RhPdZnSn in I-4m2 / DFT-r2SCAN / field gradient Vzz (Zn) -1.97 ×10²¹ V/m² / field gradient's asymmetry (Zn) 0.00 / quadrupole coupling size (Zn) 5.82 MHz / highest NQR line (Zn) 1.75 MHz / field gradient Vzz (Sn) -6.44 ×10²¹ V/m² / field gradient's asymmetry (Sn) 0.00
Cs<sub>2</sub>Ca<sub>2</sub>BiAs in P4mm / r2SCAN+rVV10 / electron density of states mass 0.22 m_e / effective density of conduction states at 300 K 2.5e+18 per cm³ / distance to the next conduction band 0.12 eV / hole mass 2.2 m_e / hole density of states mass 6.0 m_e / effective density of valence states at 300 K 3.6e+20 per cm³